L12 Pd3Sn, Ti atom occupying a Sn lattice site, 1 out of 8 by PET-OMat-S (machine-learned potential) -> substitution energy -0.47 eV
Mg3Zn5S8 [P3m1, #156] by GGA-PBEsol -> calculated widest gap in the density of states around EF 2.229 eV, calculated energy gap between occupied and unoccupied states 2.229 eV
AgCuGa2Se2Te2 [C2, #5], Sb atom occupying a Te lattice site, 1 out of 10 by HSE -> calculated widest gap in the density of states around EF 0.814 eV, calculated energy gap between occupied and unoccupied states 0.000 eV
Y2Rh3Ge [R-3m, #166], La atom occupying an Y lattice site, 1 out of 8 by LDA (remark: doubtful: it includes the strain energy of another functional's geometry) -> substitution energy 0.34 eV
(110) Zr2VN2 surface [C2/m, #12], slab thickness = 8.2 Å by LDA -> electron work function 3.16 eV
(110) YScZnIn surface [F-43m, #216], slab thickness = 10.0 Å by PET-OMat-S (machine-learned potential) -> surface energy per unit area 0.98 J/m2
(10-11) Fe2CoNi2 surface [R-3m, #166], slab thickness = 8.5 Å by r²SCAN -> calculated energy band gap 0.00 eV
Be2SnSiP4 [I-4, #82] by HSE -> calculated energy band gap 1.63 eV
HfCoGe2 [P4/nmm, #129], Sc atom occupying a Hf lattice site, 1 out of 8 by GGA-PBEsol -> D(E) averaged from about 0.4 eV below to about 0.4 eV above EF 0.537 states/eV per atom
(11-20) PtPd3 surface [P-6m2, #187], slab thickness = 8.2 Å by SevenNet-0 (machine-learned potential) -> surface energy per unit area 1.48 J/m2
SrNi2ZnF8 [Cmmm, #65], S atom occupying a F lattice site (next to 2 Ni and 1 Zn), 1 out of 32 by HSE (remark: doubtful: two programs disagree under PBEsol) -> calculated widest gap in the density of states around EF 2.947 eV, calculated energy gap between occupied and unoccupied states 2.947 eV
Ca4N2Se [Cmcm] by r²SCAN -> unit-cell edge length a 3.734 angstrom, unit-cell parameter b 12.24 angstrom, c-axis lattice parameter 12.16 angstrom
(010) Cd3ZnSe3Te surface [Cm, #8], slab thickness = 4.3 Å by PET-OMat-S (machine-learned potential) -> surface energy per unit area 0.17 J/m2
V7Mo2 [C2/m, #12] by r²SCAN -> cell volume per atom 13.8 Å³ per atom
Al3NPAs [P1, #1], C atom occupying a P lattice site (site 2 of 2), 1 out of 8 by HSE (remark: doubtful: the cell isn't fully relaxed) -> substitution energy 1.66 eV
Nb2Se3Te [P-6m2, #187], As atom occupying a Te lattice site, 1 out of 6 by r²SCAN (remark: doubtful: it includes the strain energy of another functional's geometry) -> substitution energy 0.52 eV